HSE06 run on amorphous InGaZnO4 capped with amorphous Al2O3, In atom (bonded to 5 O at 2.08 to 2.26 Å; 5.6 Å from the defect's centre; 1.1 Å into the amorphous InGaZnO4 from the interface) at an O vacancy with added H (charge +3; 0.4 Å into the amorphous InGaZnO4 from the interface) in a stack (remark: one small model of the interface; includes a wider rearrangement of the stack; an unsure alignment; atoms move off their sites; the passivant doesn't stay bonded at the defect) finished: IAO partial charge on In in the ground state = 1.24 e
HSE06 run on amorphous InGa3Zn2O8 capped with amorphous HfO2, In atom (bonded to 6 O at 2.09 to 2.41 Å; 3.0 Å from the defect's centre; 2.0 Å into the amorphous InGa3Zn2O8 from the interface) at a Ga vacancy with added H (charge -2; 3.0 Å into the amorphous InGa3Zn2O8 from the interface) in a stack (remark: one small model of the interface; includes a wider rearrangement of the stack; an unsure alignment) finished: IAO partial charge on In in the ground state = 1.14 e